DFT results

With r²SCAN, we obtain for cubic calcium fluorotitanate (CaTiF6) in Fm-3m a NN Ti–F separation of 1.87 angstrom and a NN Ca–F separation of 2.25 angstrom.
Calculations on triclinic C15H16IN3O5 in P-1 with r2SCAN+rVV10 yield a NN H–O separation of 0.97 angstrom, a NN C–H separation of 1.08 angstrom, a NN C–O separation of 1.21 angstrom, a distance between nearest nitrogen atoms of 1.30 angstrom, a NN C–N separation of 1.35 angstrom and a distance between nearest carbon atoms of 1.39 angstrom.
With r²SCAN, we obtain for tetragonal Mg5IrPt4 in P4/mmm a NN Mg–Ir separation of 2.67 angstrom and a NN Mg–Pt separation of 2.70 angstrom.
With r2SCAN+rVV10, we obtain for rhombohedral TlCdSF in R-3m a NN Tl–F separation of 2.44 angstrom and a NN Cd–S separation of 2.51 angstrom.
Calculations on orthorhombic MgAgGa in Pmma with r²SCAN yield a NN Ag–Ga separation of 2.58 angstrom and a NN Mg–Ag separation of 2.97 angstrom.
Calculations on Hf2Ni9Al in P4/mmm with r²SCAN yield a NN Ni–Al separation of 2.48 angstrom, a distance between nearest nickel atoms of 2.48 angstrom and a NN Hf–Ni separation of 2.59 angstrom.
Calculations on orthorhombic Zr2ZnGa2 in Fdd2 with r²SCAN yield a NN Zn–Ga separation of 2.51 angstrom and a NN Zr–Ga separation of 2.84 angstrom.
Calculations on hexagonal Hf2Zr6Fe in P-62m with r²SCAN yield a NN Zr–Fe separation of 2.62 angstrom and a NN Hf–Zr separation of 3.06 angstrom.
Calculations on MgZrZn10 in Pmmm with r²SCAN yield a distance between nearest zinc atoms of 2.45 angstrom, a NN Mg–Zn separation of 2.92 angstrom and a NN Zr–Zn separation of 2.96 angstrom.
Calculations on cubic Sr3Fe2Ge3O12 in Ia-3d with r2SCAN+U yield a NN Ge–O separation of 1.77 angstrom, a NN Fe–O separation of 2.05 angstrom and a NN Sr–O separation of 2.49 angstrom.
With r2SCAN+U, we obtain for monoclinic Ag2NiF8 in P2_1/c a NN Ag–F separation of 1.91 angstrom and a NN Ni–F separation of 1.96 angstrom.
Calculations on Sc2I2Br in C2/m with r2SCAN+rVV10 yield a NN Sc–Br separation of 2.63 angstrom and a NN Sc–I separation of 2.86 angstrom.
With r²SCAN, we obtain for MnAu8In2 in Immm a distance between nearest gold atoms of 2.82 angstrom, a NN Au–In separation of 2.83 angstrom and a NN Mn–Au separation of 2.83 angstrom.
Calculations on HfCo2Zn in P4/mmm with r²SCAN yield a NN Co–Zn separation of 2.57 angstrom and a NN Hf–Co separation of 2.68 angstrom.
With r²SCAN, we obtain for trigonal FrTaTeO6 in P312 a NN Te–O separation of 1.94 angstrom, a NN Ta–O separation of 2.00 angstrom and a NN Fr–O separation of 3.16 angstrom.
With r²SCAN, we obtain for hexagonal MgCuGa in P-62m a NN Cu–Ga separation of 2.58 angstrom and a NN Mg–Cu separation of 2.72 angstrom.
With r2SCAN+rVV10, we obtain for trigonal CsLiPbCl6 in P312 a NN Li–Cl separation of 2.55 angstrom, a NN Pb–Cl separation of 2.55 angstrom and a NN Cs–Cl separation of 3.42 angstrom.
Calculations on tetragonal Y4FeB14 in P4/mnc with r²SCAN yield a distance between nearest boron atoms of 1.68 angstrom, a NN Fe–B separation of 2.16 angstrom and a NN Y–B separation of 2.65 angstrom.
With r²SCAN, we obtain for monoclinic Gd(OH)S in P2_1/m a NN O–H separation of 0.97 angstrom, a NN Gd–O separation of 2.37 angstrom and a NN Gd–S separation of 2.77 angstrom.
Calculations on monoclinic TlNbO4 in P2/c with r²SCAN yield a NN Nb–O separation of 1.88 angstrom and a NN Tl–O separation of 2.19 angstrom.
Calculations on tetragonal NbNiCuZn in P4mm with r²SCAN yield a NN Ni–Zn separation of 2.48 angstrom, a NN Cu–Zn separation of 2.54 angstrom and a NN Nb–Ni separation of 2.67 angstrom.
Calculations on Y2Mg17Ru4 in I-42m with r²SCAN yield a NN Y–Ru separation of 2.56 angstrom, a NN Mg–Ru separation of 2.68 angstrom and a distance between nearest magnesium atoms of 2.91 angstrom.
With r²SCAN, we obtain for orthorhombic CaAu4In in Cmcm a NN Au–In separation of 2.75 angstrom, a distance between nearest gold atoms of 2.77 angstrom and a NN Ca–Au separation of 2.98 angstrom.
With r²SCAN, we obtain for monoclinic CrTi2Se4 in C2/m a NN Ti–Se separation of 2.53 angstrom and a NN Cr–Se separation of 2.61 angstrom.
Calculations on tetragonal Ti4CoZn in P4/mmm with r²SCAN yield a NN Ti–Co separation of 2.59 angstrom and a NN Ti–Zn separation of 2.76 angstrom.
Calculations on hexagonal CaYPd6 in P-6m2 with r²SCAN yield a distance between nearest palladium atoms of 2.83 angstrom, a NN Ca–Pd separation of 2.91 angstrom and a NN Y–Pd separation of 2.91 angstrom.
With r2SCAN+U+rVV10, we obtain for K3Fe2Br8 in P-1 a NN Fe–Br separation of 2.38 angstrom and a NN K–Br separation of 3.19 angstrom.
Calculations on orthorhombic CuGe3Se4 in Pmn2_1 with r²SCAN yield a NN Cu–Se separation of 2.39 angstrom and a NN Ge–Se separation of 2.51 angstrom.
With r²SCAN, we obtain for tetragonal Ta2Pt9Ag in P4/mmm a NN Ta–Pt separation of 2.68 angstrom, a distance between nearest platinum atoms of 2.77 angstrom and a NN Pt–Ag separation of 2.82 angstrom.
With r²SCAN, we obtain for tetragonal Sc2MgPt4Al in P4/mmm a NN Pt–Al separation of 2.75 angstrom, a NN Sc–Pt separation of 2.75 angstrom and a NN Mg–Pt separation of 2.79 angstrom.
With r2SCAN+rVV10, we obtain for monoclinic Ba6AsP2S in P2_1/c a NN Ba–S separation of 3.05 angstrom, a NN Ba–As separation of 3.14 angstrom and a NN Ba–P separation of 3.26 angstrom.
With r²SCAN, we obtain for cubic Rb2PmPuO6 in Fm-3m a NN Pu–O separation of 2.01 angstrom, a NN Pm–O separation of 2.34 angstrom and a NN Rb–O separation of 3.08 angstrom.